Simulation summary

When tetragonal Zn<sub>3</sub>Mn<sub>9</sub>O<sub>16</sub>(001) surface (P-4m2, no. 115) is calculated with r2SCAN meta-GGA (remark: may be polar), the surface energy is 1.1 J/m².
When interstitial O in cubic RbPrB<sub>12</sub> (Fm-3m, no. 225) is calculated with r2SCAN meta-GGA (remark: 4f moments left out), the binding energy of one added O atom is 2.15 eV, the volume that one added O atom takes up is 14.8 Å³ and the change of the cell's net moment with one O atom added is 0.00 μB.
When tetragonal BaCuTe<sub>2</sub> (P4/nmm, no. 129) is calculated with r2SCAN+rVV10, the magnetic moment is 0.0 μB per atom.
We ran r2SCAN0 on anhydrite (CaSO4) (Cmcm) and found that its calculated least direct gap is 9.91 eV, its density is 3.00 g/cm³ and its energy above competing phases is -272 meV/atom. In experiments on CaSO4 (Cmcm), the density is 2.96 g/cm³ (CaSO4 II (anhydrite)).